DFT results

formula & symmetry & system & method & result \\
\hline
ordered AlP0.5As0.5 & Cm, monoclinic & - & GFN1-xTB (tight binding) & lowest zone-centre optic mode frequency (negative when imaginary) 57.68 cm⁻¹ \\
SiO2 & Fd-3m & - & non-SCC DFTB (tight binding) & lowest zone-centre optic mode frequency (negative when imaginary) -103.1 cm⁻¹ \\
fluorite-type CoSi2 & Fm-3m, cubic & (001) biaxial strain, ε = +1% & SevenNet-l3i5 (machine-learned potential) & lowest zone-centre optic mode frequency (negative when imaginary) 281.6 cm⁻¹ \\
Cr3Mn3Ir2 & P-6m2 & - & SevenNet-l3i5 (machine-learned potential) & lowest zone-centre optic mode frequency (negative when imaginary) 48.80 cm⁻¹ \\
ordered Ta0.6Nb0.4C & C2/m, monoclinic & - & PET-OMAD-S (machine-learned potential) & lowest zone-centre optic mode frequency (negative when imaginary) 88.32 cm⁻¹ \\
Cd2GeSiO6 & R3, rhombohedral & - & PBEsol & lowest zone-centre optic mode frequency (negative when imaginary) 112.1 cm⁻¹; ⟨ε∞⟩ 4.453; orientationally averaged refractive index in the long-wavelength limit 2.110; birefringence Δn (ne − no) 0.055 \\
ordered W0.5Mo0.5Te2 & - & 2D sheet, strained -0.8% along both in-plane axes & r2SCAN & lowest zone-centre optic mode frequency (negative when imaginary) 75.51 cm⁻¹ \\
ordered AlP0.8As0.2 & I-4, tetragonal & - & PBEsol & lowest zone-centre optic mode frequency (negative when imaginary) 134.0 cm⁻¹; ⟨ε∞⟩ 8.566; orientationally averaged refractive index in the long-wavelength limit 2.927 \\